{"compound": "S_Al substitutional defect at the Σ5 (310)[001] symmetric tilt GB in CuAl2 (θ)", "system": "substituting on the most open Al site, one solute atom per 0.91 nm²", "method": "r²SCAN", "remark": "not checked against measurements", "E_seg vs. substitutional solute in bulk CuAl2 (E_seg < 0: segregation favored) [eV]": -1.02}
{"compound": "a-InGaZnO4 (low density, 4.75 g/cc)", "system": "O atom (bonded to 2 In and 1 Zn; 3.74 Å from the defect) at interstitial H (charge +1; as a hydroxyl; nearest metals Ga at 2.4 Å, In at 2.7 Å, Zn at 2.9 Å, In at 2.9 Å and Zn at 3.2 Å)", "method": "r²SCAN", "remark": "not checked against measurements; a learned potential made the glass; without the cell's charged background, about 0.2 eV higher per unit of positive charge; with the core hole its sign may differ", "initial-state O 1s core-level binding energy shift relative to the O average in the defect-free film [eV]": 0.39, "defect-induced initial-state shift in the O 1s binding energy of the same atom [eV]": 0.29}
{"compound": "Si(111), with one H on each top Si atom", "system": "etch step (*Si)3SiCl + H2O(g) → (*Si)2SiCl(OH) + *SiH (H2O breaking the Si-Si back bond), 1.15 nm² cell", "method": "r2SCAN+rVV10", "new Si-O bond length in the product [Å]": 1.67, "new Si-H bond length in the product [Å]": 1.51}
{"compound": "RuAl", "space_group": "Pm-3m", "system": "Cu on Al's site, rich limits set by the pure elements or spontaneous vacancies, ignoring other compounds", "method": "optB86b-vdW on r2SCAN geometries", "remark": "not checked against measurements", "dissolution energy of Cu from bulk Cu (Ru-rich) [eV]": 0.98, "dissolution energy of Cu from bulk Cu (Al-rich) [eV]": 2.24}
{"compound": "Y adatom on free-standing h-BN monolayer containing a four-atom nanopore (one N and its three nearest neighbours) with O in place of its 6 rim atoms", "method": "HSE06+rVV10 on r2SCAN+rVV10 geometries", "remark": "the same calculation in r2SCAN+rVV10 missed its lab check", "binding energy at the most stable site, relative to the free atom (positive = bound) [eV]": 1.77, "transition-state energy relative to the isolated atom, for passage through the sheet [eV]": -1.49, "energy at the most stable site relative to an adatom on the pristine sheet [eV]": -1.24, "energy relative to an adatom on the pristine sheet at the transition state for passing through [eV]": -0.96}
{"compound": "β-gallia", "space_group": "C2/m, #12", "system": "phosphorus substitutional on gallium, charge +2, at a 4-fold site of Ga, Cs symmetry, local vibrational mode: the 3rd highest of 4", "method": "PBEsol at r2SCAN's lattice", "remark": "its lab check passed, but had no case like this", "vibrational frequency in the harmonic approximation [cm-1]": 936}
{"compound": "reaction Ru(EtCp)2* → Ru(EtCp)* + (EtCp)* on Ru(10-11)", "method": "rev-vdW-DF2", "remark": "the saddle is mainly another motion than the bond's breaking", "TS Ru···C distance (bond cleavage) [Å]": 2.20, "imaginary frequency of the transition state (magnitude, rigid slab) [cm-1]": 76, "net adsorbate charge at the transition state from Bader analysis [e]": -0.17, "ZPE difference between transition state and initial state [eV]": -0.09}
{"compound": "reaction Si(CH3)2(N(C(CH3)(NCH3))(CH3))* → Me-amd* + Si(CH3)2* on Cu(111)", "system": "Me-amd: N,N'-dimethylacetamidinate", "method": "optB88-vdW//rev-vdW-DF2", "remark": "not checked against measurements", "reaction energy relative to isolated adsorbed species, without coadsorbate interactions [eV]": 0.62}
{"compound": "amorphous SiBCN with 8% H (modelled as Si28B24N54C8H10)", "system": "one H2 molecule, at one cell's bottleneck, in a ring of 5 Si, 2 B and 7 N atoms, centred 1.68 Å from the nearest atom of the undisturbed glass, closest contact H to H 1.81 Å", "method": "r2SCAN+rVV10", "remark": "not checked against measurements; the glass is a bond-switching model; for the intact gas, which may also react with the glass", "permeation barrier (highest point on the lowest-barrier path through the glass, relative to the free gas) [eV]": 0.36, "diffusion barrier (highest point on the lowest-barrier path through the glass, relative to the lowest-energy site) [eV]": 0.52, "ZPVE contribution to the permeation energy barrier [eV]": 0.12}
{"compound": "reaction SiI3CH2CHCH2* → CH2CHCH2* + SiI3* on Ni-terminated δ-Ni2Si(100) (axes b < a < c)", "method": "harmonic transition-state theory on r2SCAN+rVV10//rev-vdW-DF2", "remark": "the same calculation in rev-vdW-DF2 missed its lab check on barriers; only an estimate, as no saddle converged", "log10(kf/s⁻¹) at 200 °C": 8.9, "log10(kf/s⁻¹) at 300 °C": 9.7, "log10(kf/s⁻¹) at 400 °C": 10.3, "log10 of the reverse rate constant in s⁻¹ at 300 °C, per site at unit coverages": -3.0, "log10 of the reaction probability per gas-surface collision at 300 °C": 0.0}
{"compound": "an O vacancy with added NH near the interface of amorphous SiO2 on amorphous InGaZnO4 (model 2)", "system": "1.3 Å into the amorphous InGaZnO4 from interface 2", "method": "HSE06", "remark": "one site in one model", "total spin moment in charge state +3 [Bohr magnetons]": 1, "Hirshfeld spin population of the most spin-polarized atom, N, charge state +3 [Bohr magnetons]": 0.57}
{"compound": "Pd2Al3", "space_group": "P-3m1", "system": "off-center O on Pd's site", "method": "RPBE", "remark": "not checked against measurements", "formation energy relative to the most stable O site in the extreme Pd-rich limit, where a native defect has zero formation energy [eV]": 0.00, "formation energy relative to the most stable O site in the extreme Al-rich limit, where a native defect has zero formation energy [eV]": 0.00, "formation energy relative to the most stable O site, at the midpoint of the chemical potential range [eV]": 0.00}